With DFT (PBE), we obtain for HfZrCN (P4/mmm) (remark: without LO-TO splitting) a maximum zone-center phonon frequency (no LO-TO splitting) of 529 cm^-1. With DFT (PBEsol), we obtain for AuInSn2 (P4mm) a lattice constant a of 3.382 Å and a c lattice constant of 8.141 Å. Calculations on CoCuGe2(100) (Pmn21) (film thickness 5.2 Å) with DFT (r2SCAN) yield an E_vac − E_F of 4.46 eV. With DFT (PBEsol), we obtain for α-aluminium(001) (film thickness 6.0 Å) (remark: doubtful: it includes the strain energy of another functional's geometry) a surface formation energy of 1.05 J/m2. In experiments on Al (Fm-3m), the mean surface energy is 1.14 J/m² (at 23-32% of melting temperature, possibly oxidized surface, void annealing). Calculations on a thin film exposing the (110) face of copper (≈8 Å thick, Cu → Au substitution at the outermost Cu sites) with DFT (PBE) yield an E_vac − E_F of 4.51 eV. With GLLB-SC, we obtain for SnGeSeTe (Pmc21) (remark: doubtful) a m_e* of 0.19 m_0. With DFT (PBEsol), we obtain for Ti3Ta2NbC6 (P2/m) an average volume per atom of 10.5 Å³ per atom. Calculations on a neutral Sn vacancy (site 1 of 4) in Sn4SSe7 (Pm) (supercell size: 24 atoms) with DFT (LDA) yield a calculated highest occupied to lowest unoccupied eigenvalue gap of 0.058 eV. Calculations on NaCl-type scandium monoantimonide(001) (film thickness 5.9 Å) with DFT (PBEsol) (remark: doubtful) yield an E_vac − E_F of 4.15 eV. With PBE+D3(BJ), we obtain for Al4PBi2Sb (P3m1) an average DOS within approximately ±0.4 eV of the Fermi level of 0.059 states/eV per atom. With MACE-MPA-0 (machine-learned potential), we obtain for the (100) surface of orthorhombic LaScO3 (Pnma) (5.8 Å film) a surface formation energy of 1.01 J/m2. With PET-MAD-S 1.6 (machine-learned potential), we obtain for Hg replacing Ga in InGaTe2 (R-3m) (on 1 of 7 sublattice sites) a substitution energy E_sub of 0.14 eV.